Calculated properties

LAK on r2SCAN geometries predicts that a Ga atom (bonded to 4 O at 1.83 to 1.89 Å) in amorphous ternary oxide containing gallium and zinc in a mole ratio of 2 to 1 (defect-free, quenched sample 8) (remark: such values missed their lab check; a learned potential made the glass) has a NQCC C_Q for Ga-71 of 19.0 MHz.

r2SCAN predicts that a Ga atom (neighbours O at 1.83, 1.90, 2.12 and 2.24 Å; H at 1.58 Å; nearest metal Ga at 2.88 Å; 1.58 Å from the defect) at an O vacancy holding two H (charge +2; as one H on metal and a hydroxyl; the missing O was bonded to 3 Ga; nearest metals Ga at 1.9 Å, Ga at 2.2 Å, Ga at 2.3 Å, In at 3.5 Å and Ga at 3.7 Å) in amorphous ternary oxide containing indium and gallium in a mole ratio of 1 to 5 (remark: such values missed their lab check; a learned potential made the glass) has a NQCC C_Q for Ga-71 of 32.2 MHz and an electric field gradient asymmetry parameter of 0.22.

HSE06 on r2SCAN geometries predicts that a Ga atom (bonded to 4 O; 3.81 Å from the defect) at interstitial H (charge -1; as H on metal; nearest metals Ga at 1.5 Å, Zn at 2.1 Å, Ga at 2.5 Å, Ga at 2.8 Å and Ga at 2.9 Å) in amorphous ternary oxide containing gallium and zinc in a mole ratio of 5 to 1 (remark: such values missed their lab check; a learned potential made the glass; usually not the lowest form at this charge; the sign means little, as η is near 1) has a NQCC C_Q for Ga-71 of 21.1 MHz.

LAK on r2SCAN geometries predicts that a Ga atom (bonded to 6 O; 3.91 Å from the defect) at an O vacancy (charge +2; the missing O was bonded to 3 Ga; nearest metals Ga at 1.6 Å, Ga at 2.1 Å, Ga at 2.2 Å, Ga at 3.1 Å and Ga at 3.3 Å) in amorphous Ga₂O₃ (a-Ga₂O₃) (remark: such values missed their lab check; a learned potential made the glass; includes a lasting rearrangement of the glass) has a NQCC C_Q for Ga-71 of -11.5 MHz.

LAK on r2SCAN geometries gives a Ga atom (bonded to 5 O at 1.87 to 2.01 Å) in amorphous In-Ga-Zn oxide (In:Ga:Zn = 1:4:1) (defect-free, quenched sample 5) (remark: such values missed their lab check; a learned potential made the glass) a NQCC C_Q for Ga-71 of -13.9 MHz.

LAK on r2SCAN geometries gives a Ga atom (bonded to 4 O; 2.59 Å from the defect) at interstitial H (charge +1; as a hydroxyl; nearest metals Ga at 2.4 Å, Ga at 2.6 Å, In at 2.7 Å, Ga at 2.8 Å and Ga at 3.0 Å) in amorphous multicomponent oxide with In, Ga and Zn cations in a mole ratio of 2:3:1 (remark: such values missed their lab check; a learned potential made the glass) a NQCC C_Q for Ga-71 of 20.0 MHz.

LAK on r2SCAN geometries predicts that a Ga atom (bonded to 5 O; 3.70 Å from the defect) at an O vacancy holding one H (charge -1; as H on metal; the missing O was bonded to 1 In and 3 Ga; nearest metals Ga at 1.4 Å, Ga at 2.0 Å, Ga at 2.3 Å, In at 3.1 Å and Ga at 3.3 Å) in amorphous In-Ga oxide (In:Ga = 1:2) (remark: such values missed their lab check; a learned potential made the glass; metals trap two of the electrons, and in HSE06 such forms are almost never as stable as charge +1) has a NQCC C_Q for Ga-71 of 16.1 MHz.